Calculated properties

Crystal & System & Method & Remark & Result \\
\hline
V_O near the a-ZrO2/a-Al2O3 interface & interface 1, depth 0.9 Å into a-Al2O3, CN(Al) = 2, CN(Zr) = 1 & HISS & one site in one model; includes a wider rearrangement of the stack; not converged with the cell's size; a lower structure may be missing; the same calculation in HSE06 missed its lab check & effective electron correlation energy, U_eff, of the defect in charge state +1 -0.95 eV \\
a-InGaZnO (In:Ga:Zn = 2:1:3) with one O atom replaced by N & O site coordinated by one Ga (1.86 Å), two Zn (1.99, 2.07 Å) and one In (2.24 Å) in the pristine host & r2SCAN meta-GGA & a learned potential made the glass; not checked against measurements, and a related check on crystals missed; a single hole may be bound too weakly; one site in one model & effective two-electron correlation energy (U_eff) -0.13 eV \\
N on O's site in amorphous In-Ga-Zn oxide (In:Ga:Zn = 3:1:2) & at an O site originally bonded to Ga at 1.85 Å, Zn at 2.02 Å, Zn at 2.05 Å, In at 2.11 Å & r2SCAN meta-GGA & a learned potential made the glass; not checked against measurements, and a related check on crystals missed; a single hole may be bound too weakly; one site in one model; includes a lasting rearrangement of the glass & effective two-electron correlation energy (U_eff) -0.24 eV \\
S vacancy near the interface of amorphous HfO2 on one-layer MoS2 & 1.5 Å into monolayer MoS2 from interface 2, site bonded to 3 Mo & HISS & one site in one model; a broken-symmetry spin state; the same calculation in HSE06 missed its lab check & effective electron correlation energy, U_eff, of the defect in charge state 0 1.01 eV; effective electron correlation energy, U_eff, of the defect in charge state -1 0.70 eV \\
an O vacancy near the interface of orthorhombic Hf0.5Zr0.5O2(100) on amorphous SiO2 & 5.8 Å into the amorphous SiO2 from interface 2, at a site bonded to 2 Si & HSE06 hybrid DFT & one site in one model; this method missed its lab check & effective electron correlation energy, U_eff, of the defect in charge state +1 -0.38 eV \\
an N dangling bond (backed by two Si and one Ga) near the interface of Si3N4 on the polar faces of GaN & 1.1 Å into the amorphous Si3N4 from interface 1, the Ga face, (0001), of GaN against Si3N4 & TASK & one site in one model; the same calculation in HSE06 missed its lab check & effective electron correlation energy, U_eff, of the defect in charge state 0 0.63 eV \\
substitutional N on the O site in amorphous In-Ga-O (In:Ga = 1:1) & on a threefold-coordinated O site with Ga (1.84, 1.86 Å) and In (2.08 Å) neighbors in the pristine host & HSE06 (relaxed in HSE06) & a learned potential made the glass; not checked against measurements, and a related check on crystals missed; one site in one model & effective two-electron correlation energy (U_eff) -0.06 eV \\
interstitial O in amorphous Ga-Zn oxide (Ga:Zn = 1:1) & at a site where it rests at charge 0 as a peroxide ion, with O bonded to Ga at 1.94 Å, Zn at 2.05 Å, Zn at 2.06 Å, and O bonded to Zn at 1.95 Å, Zn at 2.33 Å, Zn at 2.41 Å & r2SCAN meta-GGA & a learned potential made the glass; not checked against measurements, and a related check on crystals missed; a single hole may be bound too weakly; one site in one model & effective two-electron correlation energy (U_eff) -0.04 eV \\
molecular O2 at an interstitial site in a-In-Zn-O (In:Zn atomic ratio 1:3) & site bordering a void, geometry at charge 0: spin-triplet O2, one O without metal bonds, the other with d(O–Zn) = 2.30 Å & HSE06 hybrid DFT & a learned potential made the glass; not checked against measurements, and a related check on crystals missed; one site in one model & effective two-electron correlation energy (U_eff) 0.26 eV \\
interstitial H near the a-Al2O3/a-In3GaZn2O8 interface & 0.2 Å from interface 2 in a-Al2O3, bonded to 1 O for q = +1 and to 1 Ga for q = -1 & TASK & one site in one model; the H stays a proton, with its electrons on the stack's own atoms; its depth differs with its charge; the same calculation in HSE06 missed its lab check & effective electron correlation energy, U_eff, of the defect in charge state 0 -2.73 eV \\
V_O near the a-SiO2/a-InGaZnO4 interface & 1.5 Å from interface 2 in a-SiO2, coordinated by 2 Si & HSE06 hybrid DFT & one site in one model; includes a wider rearrangement of the stack; the carrier is trapped on other atoms nearby; a lower state of another sort isn't counted; not converged with the cell's size; this method missed its lab check & effective electron correlation energy, U_eff, of the defect in charge state +1 -1.97 eV \\
oxygen vacancy near the Al2O3/Al0.25Ga0.75N(0001) interface & 2.7 Å deep in a-Al2O3 on Ga-face Al0.25Ga0.75N (0001), interface 1, 4 Al neighbours & HSE06 hybrid DFT & one site in one model; includes a wider rearrangement of the stack; not converged with the cell's size; a lower structure may be missing; this method missed its lab check & effective electron correlation energy, U_eff, of the defect in charge state +1 -1.68 eV \\
interstitial O in amorphous In-Ga-Zn oxide (In:Ga:Zn = 10:1:1) & at a site where it rests at charge 0 as a peroxide ion, with O bonded to In at 2.24 Å, Ga at 2.26 Å, In at 2.27 Å, and O bonded to In at 2.14 Å, In at 2.29 Å & HSE06 (relaxed in HSE06) & a learned potential made the glass; not checked against measurements, and a related check on crystals missed; one site in one model & effective two-electron correlation energy (U_eff) -0.65 eV \\
substitutional N on the O site in amorphous Ga-Zn-O (Ga:Zn = 1:2) & O site originally coordinated by four Zn atoms at 1.90, 1.92, 1.95 and 2.04 Å & DD-PBE0 & a learned potential made the glass; not checked against measurements, and a related check on crystals missed; a single hole may be bound too weakly; one site in one model & effective two-electron correlation energy (U_eff) 0.39 eV \\
interstitial molecular O2 in low-density amorphous InGaZnO4 (ρ = 4.75 g/cm³) & site bordering a void, geometry at charge 0: spin-triplet O2, one O without metal bonds, the other with d(O–Zn) = 2.45 Å & HSE06 hybrid DFT & a learned potential made the glass; not checked against measurements, and a related check on crystals missed; one site in one model; includes a lasting rearrangement of the glass & effective two-electron correlation energy (U_eff) 0.61 eV \\
interstitial O in amorphous In-Ga-Zn-O with an In:Ga:Zn atomic ratio of 1:3:2 & local structure when q = 0: peroxide unit, O–Ga/O–In = 1.89/2.13 Å for one O and 1.93/2.55 Å for the other & HSE06 hybrid DFT & a learned potential made the glass; not checked against measurements, and a related check on crystals missed; a single hole may be bound too weakly; one site in one model & effective two-electron correlation energy (U_eff) -1.03 eV \\
an O vacancy near the interface of amorphous Al2O3 on amorphous InGaZn4O7 & 5.0 Å into the amorphous InGaZn4O7 from interface 2, at a site bonded to 1 Ga + 3 In + 1 Zn & r2SCAN meta-GGA & one site in one model; not converged with the cell's size; a lower structure may be missing; the same calculation in HSE06 missed its lab check & effective electron correlation energy, U_eff, of the defect in charge state +1 -0.06 eV \\
V_O near the a-HfO2/a-InGa3Zn2O8 interface & interface 1, depth 6.3 Å into a-InGa3Zn2O8, CN(Ga) = 2, CN(In) = 1 & r2SCAN meta-GGA & one site in one model; a nearby site is lower; a lower state of another sort isn't counted; a lower structure may be missing; the same calculation in HSE06 missed its lab check & effective electron correlation energy, U_eff, of the defect in charge state +1 -1.20 eV \\
a-InGaZnO (In:Ga:Zn = 5:1:6) with one O atom replaced by N & where the removed O had bonds to In (2.03 and 2.09 Å) and Zn (2.05 and 2.44 Å) & DD-PBE0 & a learned potential made the glass; not checked against measurements, and a related check on crystals missed; a single hole may be bound too weakly; one site in one model & effective two-electron correlation energy (U_eff) -0.36 eV \\
O-site N dopant in a-In2O3 & 3-fold O site, pre-defect bonds to In of 2.07/2.08/2.14 Å & DD-PBE0 & a learned potential made the glass; not checked against measurements, and a related check on crystals missed; a single hole may be bound too weakly; one site in one model & effective two-electron correlation energy (U_eff) 0.56 eV \\
V_O near the a-HfO2/a-In3GaZn2O8 interface & at a depth of 0.5 Å in amorphous In3GaZn2O8 from interface 1, with 1 Ga, 1 Hf and 1 Zn nearest neighbors & r2SCAN meta-GGA & one site in one model; a lower structure may be missing; the same calculation in HSE06 missed its lab check & effective electron correlation energy, U_eff, of the defect in charge state +1 -1.12 eV \\
a-InGaZnO (In:Ga:Zn = 1:1:4) with one O atom replaced by N & on a threefold-coordinated O site with Zn (1.90, 1.91 Å) and In (2.07 Å) neighbors in the pristine host & r2SCAN meta-GGA & a learned potential made the glass; not checked against measurements, and a related check on crystals missed; a single hole may be bound too weakly; one site in one model; may include the glass's own relaxation; includes a lasting rearrangement of the glass & effective two-electron correlation energy (U_eff) 0.79 eV \\
an O vacancy near the interface of Al2O3 on GaN(0001) & 1.1 Å into the amorphous Al2O3 from interface 2, the N face, (000-1), of GaN against Al2O3, at a site bonded to 3 Al & r2SCAN meta-GGA & one site in one model; the defect moves or rebonds away from this site; the same calculation in HSE06 missed its lab check & effective electron correlation energy, U_eff, of the defect in charge state 0 2.31 eV \\
interstitial H near the interface of HfO2/SiO2 on Si(110) & 2.7 Å into the amorphous SiO2 from interface 3, the second interface of SiO2 with HfO2, bonded to 1 O at charge +1, bonded to 2 Hf at charge -1 & TASK & one site in one model; its depth differs with its charge; the same calculation in HSE06 missed its lab check & effective electron correlation energy, U_eff, of the defect in charge state 0 -4.42 eV \\
interstitial O in amorphous In-Ga-Zn-O with an In:Ga:Zn atomic ratio of 4:1:1 & peroxo site, q = 0 geometry: d(O–Zn) = 2.01 Å, d(O–In) = 2.21 and 2.65 Å, d(O′–In) = 2.20 and 2.26 Å & DD-PBE0 & a learned potential made the glass; not checked against measurements, and a related check on crystals missed; a single hole may be bound too weakly; one site in one model; includes a lasting rearrangement of the glass & effective two-electron correlation energy (U_eff) -0.99 eV \\
self-trapped holes (a peroxide at charge +2) in amorphous In-Ga-Zn oxide (In:Ga:Zn = 2:1:1) & on atoms within a few Å of an O site at the top of the valence band, originally bonded to Ga at 1.88 Å, Zn at 1.88 Å, Zn at 1.91 Å & DD-PBE0 & a learned potential made the glass; not checked against measurements, and a related check on crystals missed; a single hole may be bound too weakly; one site in one model & effective two-electron correlation energy (U_eff) -0.73 eV \\
interstitial O in amorphous In-Ga-Zn oxide (In:Ga:Zn = 2:1:2) & at a site where it rests at charge 0 as a peroxide ion, with O bonded to Zn at 1.95 Å, In at 2.14 Å, and O bonded to In at 2.17 Å, In at 2.34 Å & HISS & a learned potential made the glass; not checked against measurements, and a related check on crystals missed; a single hole may be bound too weakly; one site in one model & effective two-electron correlation energy (U_eff) -1.06 eV \\
interstitial H near the interface of GeO2 on Ge(001) & 4.2 Å into the Ge from interface 1, bonded to 2 Ge at charge +1, bonded to 1 Ge at charge -1 & TASK & one site in one model; its rebonding leaves an atom further out short of a bond; the same calculation in HSE06 missed its lab check & effective electron correlation energy, U_eff, of the defect in charge state 0 0.14 eV \\
SiO2 on (111) silicon (model 2) & Si dangling bond (backed by three Si, a centre of the Pb family) near the interface, z = 1.1 Å into Si, with z = 0 at interface 2 & HSE06 hybrid DFT & one site in one model; this method failed its lab check & effective electron correlation energy, U_eff, of the defect in charge state 0 0.86 eV \\
V_O near the a-Al2O3/a-InGa3Zn2O8 interface & at a depth of 4.9 Å in amorphous InGa3Zn2O8 from interface 1, with 1 Ga, 1 In and 1 Zn nearest neighbors & HSE06 hybrid DFT & one site in one model; a lower structure may be missing; this method missed its lab check & effective electron correlation energy, U_eff, of the defect in charge state +1 0.00 eV \\
self-trapped holes (a peroxide at charge +2) in amorphous In-Ga oxide (In:Ga = 3:1) & on atoms within a few Å of an O site at the top of the valence band, originally bonded to In at 2.01 Å, In at 2.09 Å, In at 2.11 Å & HISS & a learned potential made the glass; not checked against measurements, and a related check on crystals missed; a single hole may be bound too weakly; one site in one model & effective two-electron correlation energy (U_eff) -0.96 eV \\
N on O's site in amorphous Ga-Zn oxide (Ga:Zn = 1:5) & at an O site originally bonded to Ga at 1.82 Å, Zn at 1.96 Å, Zn at 2.02 Å, Zn at 2.38 Å & r2SCAN meta-GGA & a learned potential made the glass; not checked against measurements, and a related check on crystals missed; a single hole may be bound too weakly; one site in one model & effective two-electron correlation energy (U_eff) 0.54 eV \\